Calculated properties

Crystal; System; Functional; Remark; Result
C interstitial near the amorphous HfO2/amorphous InGaZn4O7 interface; 1.1 Å into the amorphous InGaZn4O7 from interface 2, bonded to 3 O at charge +4, bonded to 1 In + 2 O at charge 0; TASK; "one site in one model; one charge is only metastable; includes a wider rearrangement of the stack; the defect moves or rebonds away from this site; not converged with the cell's size; its depth differs with its charge; the same calculation in HSE06 missed its lab check"; ε(+2/+1) − E_VBM, a-InGaZn4O7 3.50 eV
C_O defect near the interface between amorphous Al2O3 and the amorphous InGaZn4O7 beneath it; distance from interface 1 into the amorphous InGaZn4O7: 1.9 Å; DFT-r2SCAN; "one site in one model; a metastable level in HSE06; the glass itself may hold the carrier; includes a wider rearrangement of the stack; the same calculation in HSE06 missed its lab check"; "ε(+3/+2) − E_VBM, a-InGaZn4O7 1.25 eV; ε(+1/0) − E_VBM, a-InGaZn4O7 1.23 eV; ε(0/-1) − E_VBM, a-InGaZn4O7 0.63 eV"